DFT results

We ran r2SCAN meta-GGA on the Ni4SiTe7 (0001) surface (P3m1, no. 156) (slab: large) and found that its r²SCAN adsorption energy of H is -0.20 eV.
When the indium gallium aluminum arsenide InGa2Al3As6 (P31m, no. 157) is calculated with r2SCAN meta-GGA, the modulus of elasticity in shear is 42 GPa and the elastic modulus (E) is 105 GPa.
When NbSb31O48 (P1, no. 1) is calculated with r2SCANh, the mass density is 5.66 g/cm3.
We ran r2SCAN meta-GGA on RbKSi4O9 (R3, no. 146) and found that its net spin moment is 0.00 Bohr magnetons per atom.